{"formula": "w-aluminum nitride", "case": "O_N-Ga_Al pair, charge 0, spin 1/2, about Cs symmetry, nucleus: Al with 4 N at 1.87 to 1.90 Å, 3.09 Å from the atom with the most spin, mean of 2 alike", "xc": "hybrid DFT (HSE06)", "remark": "this charge is never the stable one", "²⁷Al quadrupolar coupling constant [MHz]": 2.00, "EFG asymmetry parameter η": 0.29, "net spin within the atom's Voronoi cell [electrons]": 0.010, "s-orbital spin population in the atom's PAW sphere [electrons]": 0.002, "PAW-sphere p spin population of the atom [electrons]": 0.002, "N_d↑ − N_d↓ in the atom's PAW sphere [electrons]": 0.002}